Computed values

With PBE, we obtain for Y166 (P6/mmm, hexagonal) (+2.4% [0001] uniaxial strain, lateral dimensions fixed) a magnetization M of 1.03 μB/atom.
With r2SCAN, we obtain for HfVO₄ (P4̄m2, tetragonal) a crystal density of 8.003 g/cc, a mean nearest-neighbour distance of 1.969 Å, a cell parameter a of 3.448 Å, a cell length c of 5.120 Å and an average V-site bond length (4 nearest neighbors) of 1.940 Å.